Simulation summary

BaY2ZnTe5 (No. 140) | HSE06 | calculated VBM–CBM gap: 0.6 eV
(01-12) LuAuO2 surface (No. 166) | r²SCAN | surface formation energy: 0.8 J/m^2
MnCo3 (No. 65) | r²SCAN | ρ: 8.33 g/cm^3 | decomposition energy ΔE_d (compound minus competing phases): -5 meV/atom | cohesive energy (E_coh): 4.48 eV/atom | DOS at E_F: 0.53 per eV per atom
Sc3HfN4 (Pm-3m) | r²SCAN | ρ: 6.75 g/cm^3 | decomposition energy ΔE_d (compound minus competing phases): -1 meV/atom | cohesive energy (E_coh): 6.89 eV/atom | DOS at E_F: 0.13 per eV per atom